Calculated properties

At the PBEsol level, AlPt (space group P4/mmm) (remark: doubtful) shows an average electron speed at the Fermi level of 9.448 10⁵ m/s. According to r²SCAN+rVV10, MoAg3 (space group Pmmm) (remark: doubtful) has an average electron speed at the Fermi level of 3.735 10⁵ m/s.